Computed values

η′-Cu6Sn5(001)/cubic SrPd2(100) interface by r2SCAN+rVV10 => interfacial work of separation 2.43 J m-2, shortest nearest-neighbor distance across the interface 2.46 Å, contact potential difference Φ(Cu6Sn5) − Φ(SrPd2) 0.69 eV
Fm-3m ZrO2(110) on F-43m BeTe(110) by r2SCAN+rVV10 => interfacial work of separation 0.79 J m-2, shortest nearest-neighbor distance across the interface 1.48 Å, interface dipole Δ -0.88 eV
cubic antiperovskite Ca3PN(110)/rhombohedral RbTbSe2(10-14) interface by r2SCAN+rVV10 => interfacial work of separation 0.49 J m-2, shortest nearest-neighbor distance across the interface 2.92 Å, interface dipole Δ -0.44 eV
L10 platinum manganese (110)/cubic manganese selenide (100) interface by r2SCAN+rVV10 (remark: this method failed a lab check: work of separation) => interfacial work of separation 1.76 J m-2